Crystal; System; Method; Remark; Result
H2 on 1 ML OH-capped 4H-SiC(0001) (one OH atop each top Si); coverage 1.02 per nm², intact; r²SCAN+rVV10; an idealized termination; "net Bader charge on the adsorbate 0.00 e; vacuum level shift on adsorption 0.01 eV"
CH3CH2CHC adsorbed on Si-terminated NbSi2(10-12); -; rev-vdW-DF2; -; "net Bader charge on the adsorbate -1.39 e; work function change on adsorption (one adsorbate per 1.53 nm²) -0.33 eV; highest harmonic wavenumber of the adsorbate 3012 cm-1"
TiI4 adsorbed on silicon-terminated C54-TiSi2(111) after deposition of 8.8 at./nm² of silicon; 1.36 nm² cell; rev-vdW-DF2; -; "net Bader charge on the adsorbate -0.13 e; work function change on adsorption 0.38 eV; highest harmonic wavenumber of the adsorbate 275 cm-1"
CCHCHCCHCHCHCO* on Rh(211); -; rev-vdW-DF2; -; "net Bader charge on the adsorbate -1.04 e; work function change on adsorption (one adsorbate per 1.07 nm²) -0.55 eV; highest harmonic wavenumber of the adsorbate 3053 cm-1"
InCl3/α-cristobalite SiO2(101), single-silanol density 4.9 nm⁻²; coverage 0.61 per nm², intact; r²SCAN+rVV10; -; "net Bader charge on the adsorbate -0.04 e; vacuum level shift on adsorption 0.39 eV"
Sb(OEt)3 adsorbed on bare Cu(111); coverage 0.67 per nm², intact; r²SCAN+rVV10; partly dissociated, with a bond stretched by over 18%; "net Bader charge on the adsorbate -0.67 e; work function change on adsorption -0.91 eV"
MoF/Mo5Si3(110) (Si-terminated); -; rev-vdW-DF2; -; "net Bader charge on the adsorbate 0.04 e; work function change on adsorption (one adsorbate per 1.01 nm²) 0.38 eV; highest harmonic wavenumber of the adsorbate 638 cm-1"
N2H4(ads) on surface-fluorinated monoclinic-phase HfO2(-111) with 18.3 F per 100 Å²; coverage 0.76 per nm², intact; r²SCAN+rVV10; "the surface is metastable, as it has a lower form; a bond of the surface opens"; "net Bader charge on the adsorbate 0.19 e; vacuum level shift on adsorption -0.99 eV"
SiCH3/PtSi(011), Si-terminated, axes b < a < c; -; rev-vdW-DF2; -; "net Bader charge on the adsorbate 0.70 e; work function change on adsorption (one adsorbate per 1.58 nm²) -0.33 eV; highest harmonic wavenumber of the adsorbate 3021 cm-1"
RuCp adsorbed on Ru(0001) precovered with 3.9 O per nm²; 1.02 nm² cell; rev-vdW-DF2; -; "net Bader charge on the adsorbate 0.17 e; work function change on adsorption -0.87 eV; highest harmonic wavenumber of the adsorbate 3160 cm-1"
CCN/IrSi(011), Si-terminated, axes b < a < c; -; rev-vdW-DF2; -; "net Bader charge on the adsorbate -1.50 e; work function change on adsorption (one adsorbate per 1.57 nm²) 0.09 eV; highest harmonic wavenumber of the adsorbate 1841 cm-1"
CC(CF3)O* on Ir(211); -; rev-vdW-DF2; -; "net Bader charge on the adsorbate -0.86 e; work function change on adsorption (one adsorbate per 1.09 nm²) 0.38 eV; highest harmonic wavenumber of the adsorbate 1211 cm-1"
C6H6 on O-precovered Mo(110) (10.7 O/nm²); 1.12 nm² cell; rev-vdW-DF2; "the layer rearranges into a higher form than its reference, and a lower one may exist; the layer has a lower arrangement that the search missed"; "net Bader charge on the adsorbate -0.43 e; work function change on adsorption -0.65 eV; highest harmonic wavenumber of the adsorbate 3081 cm-1"
BuNH2 adsorbed on bare α-MoO3(010); coverage 0.77 per nm², intact; r²SCAN+rVV10; -; "net Bader charge on the adsorbate 0.25 e; vacuum level shift on adsorption -1.01 eV"
CHCHCHCHCH adsorbate on Si-terminated RhSi(011) with the MnP structure (lattice axes b < a < c); -; rev-vdW-DF2; -; "net Bader charge on the adsorbate -2.00 e; work function change on adsorption (one adsorbate per 1.58 nm²) -0.39 eV; highest harmonic wavenumber of the adsorbate 3042 cm-1"
W(CO)6 adsorbed on Si(111), with one H on each top Si atom; coverage 0.87 per nm², intact; r²SCAN+rVV10; -; "net Bader charge on the adsorbate -0.03 e; vacuum level shift on adsorption -0.03 eV"